DFT results

Task: estimate the rev-vdW-DF2 result for CH3CHCH(a) → CH2CHCH(a) + H(a) on the Ir(100) facet (remark: not checked against measurements).
Answer: reaction energy (each species adsorbed separately) -0.63 eV

Q: What does optB88-vdW//rev-vdW-DF2 give for the decomposition of chemisorbed or physisorbed HfH(NH2)F to surface-bound Hf(NH2)F and H on Hf/N-terminated HfN(100) (remark: this method puts whole depositions too far uphill)?
A: The reaction energy (each species adsorbed separately) is 0.26 eV.

Q: What does rev-vdW-DF2 give for the dissociation of adsorbed Rh(cod)(Cp) into adsorbed Rh(cyclo[CCH2CH2CHCHCH2CH2CH])(Cp) and adsorbed H on Rh(100) (cod: 1,5-cyclooctadiene) (remark: this method puts whole depositions too far uphill; an adsorbate's ring lies on the surface, and has nearly left its metal)?
A: The reaction energy (each species adsorbed separately) is -2.06 eV.

Q: What does r²SCAN+rVV10 give for the etch step *RuF + *F → RuF2(g) (the Ru is an adatom, and takes F from the terrace) on RuAl(110) with 1.0 F per nm² on its terrace (periodic surface cell, 1.00 nm² in area) (remark: not checked against measurements; r2SCAN+rVV10's magnetism here may be an artefact; the open-shell product is less sure)?
A: The reaction energy (to the separated products) is 4.54 eV and the desorption energy of the gaseous product (from its lowest adsorbed form found) is 4.44 eV.

Task: estimate the optB88-vdW//rev-vdW-DF2 result for the reaction Ni(tmeda)Cl2* + AlH(CH3)2* → Ni(tmeda)Cl* + AlH(CH3)2Cl* on Al-terminated NiAl(100) (tmeda: tetramethylethylenediamine) (remark: this method puts whole depositions too far uphill; a bond is so stretched that an adsorbate may be little more than its pieces).
Answer: reaction energy (each species adsorbed separately) -0.18 eV

Q: What does rev-vdW-DF2 give for the reaction Mo((CH3)3CN)2(N(CH3)2)2* → Mo((CH3)3CN)2(N(CH3)2)* + N(CH3)2* on Si-terminated Mo3Si(110) (remark: this method puts whole depositions too far uphill)?
A: The reaction energy (each species adsorbed separately) is -0.65 eV.

Q: What does optB88-vdW//rev-vdW-DF2 give for Al(CH3CH(CH2)CH3)2(EtCp)* → Al(CH3CH(CH2)CH3)2* + EtCp* on the Al-terminated (10-11) surface of Ni2Al3 (remark: this method puts whole depositions too far uphill; an adsorbate's ring lies on the surface, and has nearly left its metal)?
A: The reaction energy (each species adsorbed separately) is -0.66 eV.

Q: What does PBE0-D3(BJ) on r²SCAN+rVV10 geometries give for the reaction Si-Si + H2S → Si-SH + H-Si of one molecule with one Si-Si bond in a-Si:H with 10 at.% H (H12Si108 model) (at one 2.45 Å bond picked for a low product, with the attacked Si bonded to 1 H and 3 Si, and the leaving Si to 4 Si at angles of 109°, 119° and 122° to the bond) (remark: the same calculation in r2SCAN+rVV10 missed its lab check on reaction energies; a learned potential made the glass; some cells of the glass have a lower form; includes a settling of the glass itself)?
A: The reaction energy (from the free gas and the empty glass, negative if favourable) is -2.07 eV.

Task: estimate the PBE0-D3(BJ) on r²SCAN+rVV10 geometries result for the reaction Ga-O + HCl → Ga-Cl + H-O of one molecule with one Ga-O bond in amorphous InGaZnO4 (at one 1.87 Å bond picked for a low transition state, with the attacked Ga bonded to 5 O, and the leaving O to 2 Ga and 1 Zn at angles of 115° and 123° to the bond) (remark: the same calculation in r2SCAN+rVV10 missed its lab check on reaction energies; a learned potential made the glass; other bonds change too; the search is unsure in glasses with a metal; the molecule falls apart with no barrier; the attacked bond doesn't fully break; includes a lasting rearrangement of the glass).
Answer: reaction energy (from the free gas and the empty glass, negative if favourable) -0.54 eV

Task: estimate the r²SCAN+rVV10 result for the reaction Ga(C2H5)2* → GaC2H5* + H* + C2H4(g) (β-hydride elimination; the group's β H atom goes to a surface Ga atom that is three or more bonds from its site) at two bonded surface atoms (Ga-H and As-Ga(C2H5)2) on otherwise adsorbate-free GaAs(110) surface (slab model with a 1.35 nm² lateral cell) (remark: not checked against measurements).
Answer: reaction energy (to the separated products) 1.45 eV, reaction energy (to the adsorbed products, before desorption) 0.81 eV and desorption energy of the gaseous product 0.64 eV

Task: estimate the optB88-vdW//rev-vdW-DF2 result for CH3CHI(a) → CH2CHI(a) + H(a) on the Cu(111) facet (remark: not checked against measurements).
Answer: reaction energy (each species adsorbed separately) 0.63 eV

Task: estimate the rev-vdW-DF2//r²SCAN+rVV10 result for the reaction N2H4(g) + H* → N2H3* + H2(g) (exchange with a surface group; the molecule's H atom bonds to the surface group's H atom, and the rest of the molecule stays on the surface) at a surface Ga atom on otherwise adsorbate-free GaN(10-10) surface (slab model with a 1.32 nm² lateral cell) (remark: not checked against measurements).
Answer: reaction energy (from the separated reactants to the separated products) -0.50 eV, reaction energy (from the separated reactants to the separated products, at the best site found) -1.13 eV, reaction energy (from the separated reactants to the adsorbed products, before desorption) -0.64 eV and desorption energy of the gaseous product 0.14 eV